| formula | symmetry | functional | formation enthalpy [eV/atom] | lab value |
|---|---|---|---|---|
| MgInI3 | Pnma | DFT-r2SCAN | -0.94 | - |
| ZnCr2O5 | Cmcm | DFT-HSE06 | -1.76 | - |
| HgZn3Ge4I16 | Pm | DFT-r2SCAN | -0.46 | - |
| Sc2GaTe | I4_1/amd | DFT-r2SCAN | -1.02 | - |
| CaLa2ZrO6 | Ibca | DFT-r2SCAN | -3.58 | - |
| TiSb2 | I4/mcm | r2SCAN+rVV10 | -0.45 | - |
| PdSi | P2_13 | DFT-r2SCAN | -0.30 | PdSi (Pnma): formation enthalpy -54 kJ/mol |
| FeCO3 | C2/c | r2SCAN+U | -1.61 | FeCO3 (siderite, R-3c): formation enthalpy -740.57 kJ/mol (298 K) |
| LaW4Mo2N9 | Amm2 | DFT-r2SCAN | -0.80 | - |
| Bi4Sc11MoS24 | Pm | DFT-r2SCAN | -1.61 | - |
| ordered MgW0.5Mo2.5Se4 | P1 | DFT-r2SCAN | -0.75 | - |
| BaYO2 | P6_3/mmc | r2SCAN+rVV10 | -3.05 | - |
| AlSiTe | R-3m | DFT-r2SCAN | -0.31 | - |
| BiTeOF7 | P-1 | HSEsol | -2.07 | - |
| Ba2La4O3N3 | P-3m1 | r2SCAN+rVV10 | -2.30 | - |
| ScCo2NiB | P4/mmm | DFT-r2SCAN | -0.34 | - |
| CsV6Sn2Sb4 | C2/m | r2SCAN+rVV10 | -0.24 | - |
| TlSnF3 | R3c | DFT-r2SCAN | -2.21 | - |
| Cu16Ta3Nb12WO48 | C2 | DFT-r2SCAN | -2.13 | - |
| Sc2AuN | R-3m | DFT-r2SCAN | -1.33 | - |
| Ni4O7 | P3m1 | DFT-r2SCAN | -0.79 | - |
| Ba2Be2ThO6 | C2/m | DFT-r2SCAN | -3.22 | - |
| La47NbAl16 | I4/mmm | DFT-PBEsol | -0.18 | - |
| Li4Sc3Zr7Ir8Cu3Sn6Sb4 | Pm | DFT-r2SCAN | -0.84 | - |